Computed values

MoCr7 (#139), -1% biaxial strain in the (001) plane | DFT-PBEsol | mean atomic volume: 12 Å^3/atom
CdSiP2 chalcopyrite, +1.2% uniaxial strain along [110] | DFT-PBEsol (remark: doubtful) | static dielectric constant: 13
Rb2ThAu2Se4 (#12), on the lattice of Rb2ThAu2Te4 | DFT-PBEsol (remark: without LO-TO splitting) | ω_max(Γ): 179 cm⁻¹
TiNb2N3 (#186) | DFT (r2SCAN) | mean atomic volume: 13 Å^3/atom